At the r2SCAN level, BAs (F-43m) with 6.25% of the As atoms replaced by Si (2.3×10²¹ cm⁻³) (periodic arrangement of neutral dopant atoms, cell size and shape as in the undoped r2SCAN bulk) (remark: the same calculation in HSE06 missed its lab check) shows a change from spin-orbit coupling in the optical effective mass (undoped host with as many holes in rigid bands) of 6 %.

According to r2SCAN, GaP (F-43m) with 6.25% of the Ga atoms replaced by Be (1.5×10²¹ cm⁻³) (periodic arrangement of neutral dopant atoms, cell size and shape as in the undoped r2SCAN bulk) (remark: the same calculation in HSE06 missed its lab check) has a change from spin-orbit coupling in the optical effective mass (undoped host with as many holes in rigid bands) of 3 %.